Computed values

## C54 TiSi2 (Fddd), vanadium (V, which isn't a vacancy) on Ti's site next to a vacancy of Ti, in the lowest form on its migration path
RPBE results
remark: a rival form or path lies close; not checked against measurements
defect relaxation volume: -8.6 Å³

## theta-copper dialuminide, Ir atom occupying a Cu lattice site (Ir_{Cu})
DFT-PBEsol results
remark: not checked against measurements
defect relaxation volume: 4.0 Å³
strain derivative of the formation energy under tensile biaxial strain in the (001) plane: -33 meV/%
formation energy change per unit tensile strain under [100] uniaxial stress: -11 meV/%

## α-quartz germanium dioxide, F-H pair (F_{O}–H_{i}), energetically preferred configuration in each charge state
DFT-r2SCAN results
remark: the pair may not be bound; not checked against measurements
trace of the relaxation volume tensor for q = +2, E_F at the VBM: -3.5 Å³
relaxation volume ΔV_rel of the +2 charge state, Fermi energy at the conduction band edge: 9.8 Å³
gradient of formation energy against tensile biaxial strain, (001) plane, charge +2, p-type limit (E_F at VBM): 37 meV/%
dE_f/dε for uniaxial stress ∥ [100] (ε > 0 in tension, q = +2, E_F = E_VBM, min. over orientations): -19 meV/%
max ∂E_form/∂ε for [100] uniaxial stress, tension positive, maximum taken over orientations, charge state q = +2, ε_F = VBM: 39 meV/%

## cubic yttrium oxide (Ia-3), Al atom occupying an Y lattice site (Al_{Y}), energetically preferred configuration in each charge state
DFT-r2SCAN results
remark: not checked against measurements
trace of the relaxation volume tensor for q = -1, E_F at the VBM: -9.9 Å³
relaxation volume ΔV_rel of the -1 charge state, Fermi energy at the conduction band edge: -14.2 Å³

## monoclinic hafnium oxide, Fe atom occupying a Hf lattice site (Fe_{Hf}), energetically preferred configuration in each charge state
DD-r2SCAN results
remark: the spin is unsure; not checked against measurements
relaxation volume in charge state 0: -2.7 Å³

## hcp cobalt, Pt on a lattice site (Pt_{Co})
DFT-PBEsol results
remark: the same calculation in RPBE missed its lab check
defect relaxation volume: 5.8 Å³
strain derivative of the formation energy under tensile biaxial strain in the (001) plane: -135 meV/%
formation energy change per unit tensile strain under [100] uniaxial stress: -40 meV/%

## Al3Ir (P63/mmc), interstitial Al
DFT-r2SCAN results
remark: the lattice has imaginary phonons in one or more functionals; a host atom left its site as it relaxed; may depend on the cell's size; another form has nearly the same energy
relaxation volume in a 192-site supercell: 14.7 Å³
d_min(defect–Al): 2.43 Å

## cubic scandium oxide, interstitial B (B_{i}), lowest-energy structure on the migration pathway
DFT-HSE06 results
remark: a rival form or path lies close; not checked against measurements
trace of the relaxation volume tensor for q = +3, E_F at the VBM: 11.8 Å³
relaxation volume ΔV_rel of the +3 charge state, Fermi energy at the conduction band edge: 15.7 Å³

## TiN (titanium nitride) (Fm-3m), interstitial O (O_{i}) diffusion, highest saddle point along the three-dimensional migration path, O adjacent to 1 N and 3 Ti
DFT-r2SCAN results
remark: rough, from a coarse k-mesh
defect relaxation volume: 13.0 Å³

## wurtzite aluminum nitride, Si-vacancy pair (Si_{Al}–V_{Al}), energetically preferred configuration in each charge state
DFT-r2SCAN results
remark: not checked against measurements
trace of the relaxation volume tensor for q = -2, E_F at the VBM: 1.5 Å³
relaxation volume ΔV_rel of the -2 charge state, Fermi energy at the conduction band edge: -12.0 Å³
gradient of formation energy against tensile biaxial strain, (001) plane, charge -2, p-type limit (E_F at VBM): -301 meV/%
dE_f/dε for uniaxial stress ∥ [100] (ε > 0 in tension, q = -2, E_F = E_VBM, min. over orientations): -126 meV/%
max ∂E_form/∂ε for [100] uniaxial stress, tension positive, maximum taken over orientations, charge state q = -2, ε_F = VBM: -96 meV/%

## beta-gallium oxide (C2/m), interstitial H (H_{i}), lowest-energy structure on the migration pathway
DFT-HSE06 results
remark: not checked against measurements
trace of the relaxation volume tensor for q = +1, E_F at the VBM: 2.9 Å³
relaxation volume ΔV_rel of the +1 charge state, Fermi energy at the conduction band edge: 10.3 Å³

## zinc-blende Si0.5Ge0.5, B atom occupying a Ge lattice site (B_{Ge}), ordered phase of the alloy, minimum-energy defect configuration at each q
DFT-HSE06 results
remark: not checked against measurements
trace of the relaxation volume tensor for q = -1, E_F at the VBM: -22.4 Å³
relaxation volume ΔV_rel of the -1 charge state, Fermi energy at the conduction band edge: -19.6 Å³
gradient of formation energy against tensile biaxial strain, (001) plane, charge -1, p-type limit (E_F at VBM): 154 meV/%
strain sensitivity of the charged-state formation energy at the VBM, q = -1, uniaxial tensile stress along [110], signed per unit tensile strain: 74 meV/%

## 4H-silicon carbide, P-P pair (P_{C}–P_{Si}), energetically preferred configuration in each charge state
DFT-HSE06 results
remark: the pair may not be bound; not checked against measurements
trace of the relaxation volume tensor for q = +2, E_F at the VBM: 9.3 Å³
relaxation volume ΔV_rel of the +2 charge state, Fermi energy at the conduction band edge: 10.0 Å³
gradient of formation energy against tensile biaxial strain, (001) plane, charge +2, p-type limit (E_F at VBM): -311 meV/%
dE_f/dε for uniaxial stress ∥ [100] (ε > 0 in tension, q = +2, E_F = E_VBM, min. over orientations): -125 meV/%
max ∂E_form/∂ε for [100] uniaxial stress, tension positive, maximum taken over orientations, charge state q = +2, ε_F = VBM: -119 meV/%

## hexagonal gallium nitride, Li-vacancy pair (Li_{Ga}–V_{N}), energetically preferred configuration in each charge state
DFT-r2SCAN results
remark: not checked against measurements
trace of the relaxation volume tensor for q = +1, E_F at the VBM: 8.2 Å³
relaxation volume ΔV_rel of the +1 charge state, Fermi energy at the conduction band edge: 13.9 Å³
gradient of formation energy against tensile biaxial strain, (001) plane, charge +1, p-type limit (E_F at VBM): -191 meV/%
dE_f/dε for uniaxial stress ∥ [100] (ε > 0 in tension, q = +1, E_F = E_VBM, min. over orientations): -75 meV/%
max ∂E_form/∂ε for [100] uniaxial stress, tension positive, maximum taken over orientations, charge state q = +1, ε_F = VBM: -59 meV/%

## zinc-blende indium phosphide (F-43m), interstitial H (H_{i}), energetically preferred configuration in each charge state
DD-r2SCAN results
trace of the relaxation volume tensor for q = +1, E_F at the VBM: 13.9 Å³
relaxation volume ΔV_rel of the +1 charge state, Fermi energy at the conduction band edge: 27.9 Å³
gradient of formation energy against tensile biaxial strain, (001) plane, charge +1, p-type limit (E_F at VBM): -56 meV/%
dE_f/dε for uniaxial stress ∥ [110] (ε > 0 in tension, q = +1, E_F = E_VBM, min. over orientations): -38 meV/%
max ∂E_form/∂ε for [110] uniaxial stress, tension positive, maximum taken over orientations, charge state q = +1, ε_F = VBM: -18 meV/%

## fcc iridium, In-vacancy pair (In_{Ir}–V_{Ir}), lowest-energy structure on the migration pathway
RPBE results
remark: the same calculation in PBEsol missed its lab check
defect relaxation volume: -0.1 Å³